According to rVV10, HfZrSnTe₆ (P312, No. 149) has a bulk modulus of 31 GPa.